DFT results

Formula & Space group & System & Functional & Remark & Result \\
\hline
lanthanum nickel silicide La₂Ni₃Si₂ & C2/m, #12 & (001) surface plane, 17.8 Å film & DFT (r2SCAN) & - & calculated band gap 0.00 eV \\
intermetallic Y₃Pt₂AuZn₃ & - & thin (10-10)-oriented layer, about 13 Å thick, with La for the outermost Y & v2-sregTM & - & density of states within about 0.2 eV of the Fermi level 0.739 states/eV per atom \\
SrSiAs₂ & I-42d, #122 & (110) surface plane, 7.5 Å film & PBEsol+D3(BJ) & - & electron affinity 2.80 eV \\
calcium copper oxide CaCu₃O₄ & Cmmm, #65 & antimony-for-calcium substitution (Sb_Ca), 1 in 4 & r2SCAN+D3(BJ) & doubtful: the moment doesn't fit the electron count, so bands are partly filled on this k-mesh & calculated widest gap near the Fermi level 0.351 eV; calculated gap between filled and empty levels 0.000 eV \\
indium telluride In₃Te₂ & - & thin (11-20)-oriented layer, about 9 Å thick, with Al for the outermost In & DFT (PBEsol) & - & mean distance to the nearest neighbour 2.881 Å; height between the outermost atoms 6.778 Å; distance from a replaced site to the nearest atom of the rest of the film 2.684 Å \\
magnesium nickel oxide MgNiO₂ & Pmmm, #47 & nitrogen-for-oxygen substitution (N_O) (next to 4 Mg and 2 Ni), 1 in 24 & r2SCAN+rVV10 & doubtful: it includes the strain energy of another functional's geometry & substitution energy 5.10 eV \\
Bi₂SO₆ & C2/c, #15 & (001) surface plane, 15.6 Å film & hybrid DFT (HSE06) & - & surface energy 0.31 J/m² \\
intermetallic Ag₄CuIn & Amm2, #38 & (010) surface plane, 5.9 Å film & DFT (r2SCAN) & - & mean distance to the nearest neighbour 2.660 Å; distance between the film's outermost nuclei 4.687 Å; shortest distance between two atoms 2.430 Å \\
Cd₆STe₅ & P3m1, #156 & bismuth-for-tellurium substitution (Bi_Te) (site 1 of 5), 1 in 15 & DFT-LDA & doubtful: the moment doesn't fit the electron count, so bands are partly filled on this k-mesh & calculated gap between filled and empty levels 0.000 eV \\
PdV2S2Se4 & C2/m & sheet, 1 layer & hybrid DFT (HSE06) & - & calculated band gap 0.00 eV \\
GeSi7 & R-3m & Al substituting for Si (next to 6 Si), 1 in 28 & DFT (r2SCAN) & - & density of states within about 0.4 eV of the Fermi level 0.452 states/eV per atom \\
intermetallic Au₂CuIn₂Sn & P-4m2, #115 & lead-for-indium substitution (Pb_In) (4-fold site), 1 in 8 & BEEF-vdW & doubtful: it includes the strain energy of another functional's geometry & substitution energy 0.33 eV \\